At the optB88-vdW level, TaCu (C2/m) (biaxial ε_∥ = +1%, (010) plane) shows a density of states within about 0.2 eV of the Fermi energy of 0.683 states/eV per atom, an elastic strain energy of 1.514 meV/atom and a half-trace of the in-plane stress tensor (compression negative) of 1.868 GPa. According to GGA-PBE, PdFe (Pm-3m) (remark: not the ground state) has a density of states within about 0.2 eV of the Fermi energy of 1.484 states/eV per atom, a mean magnitude of the group velocity on the Fermi surface of 2.785 10⁵ m/s, a near-E_F spin polarization of -81.96 % and a largest atomic spin magnetic moment of 3.165 μB. Measurements on PdFe (P4/mmm) find an ordered moment of 2.9 μB (for Fe, neutron diffraction). At the PET-MAD-S 1.6 (machine-learned potential) level, tungsten triselenide (WSe3) (P4/nmm) shows a mean atomic volume of 32 A^3/atom. At the PET-OMat-S (machine-learned potential) level, MgCuO2 (P-6m2) (biaxially strained by +2% in the (0001) plane, cell otherwise fixed) shows an elastic strain energy of 7.120 meV/atom and a half-trace of the in-plane stress tensor (compression negative) of 4.795 GPa. At the PET-MAD-S 1.6 (machine-learned potential) level, Mg3ZnS3Se (Pmm2) (-3% biaxial strain in the (001) plane) shows an elastic strain energy of 8.322 meV/atom and a half-trace of the in-plane stress tensor (compression negative) of -2.015 GPa. At the GGA-PBE level, In2ScAlN4 (Cm) (under uniaxial strain of -2% in the [100] direction) shows a mean atomic volume of 14 A^3/atom. At the GGA-PBEsol level, Hf2VCN2 (Imm2) (-4.5% biaxial strain in the (010) plane) (remark: not the ground state; doubtful) shows a mean atomic volume of 10 A^3/atom. According to GGA-PBE, a nanosheet of ScSbSe2Te (+1% in-plane biaxial strain) has a wavenumber of the lowest-lying optical phonon at the Brillouin zone centre (negative if imaginary) of 49.22 cm-1. At the r²SCAN level, KAgO (I4/mmm) (applied [110]–[001] shear of +3%) shows an elastic strain energy of 0.548 meV/atom and a τ_shear of 0.261 GPa. At the GGA-PBEsol level, Fe4Co (Fmmm) (+6.75% shear strain between [100] and [010]) shows a near-E_F spin polarization of 0.78 %, a largest atomic spin magnetic moment of 2.375 μB, an elastic strain energy of 18.36 meV/atom and a τ_shear of 8.402 GPa. At the GGA-PBE level, Ni3Sn3Sb (Cm) (+0.5% biaxial strain in the (100) plane) shows a mean atomic volume of 19 A^3/atom. At the r²SCAN level, GaSc3O6 (R3) (biaxial ε_∥ = +1%, (0001) plane) shows a mean atomic volume of 11 A^3/atom.